Calculated properties

Compound	Symmetry	System	Theory	Remark	Defect formation enthalpy ΔHf [eV]
Sc4GeSe3	I4/mmm	neutral Sc interstitial, 32-atom cell, from the pure elements	N12	doubtful: it includes the strain energy of another functional's geometry	3.3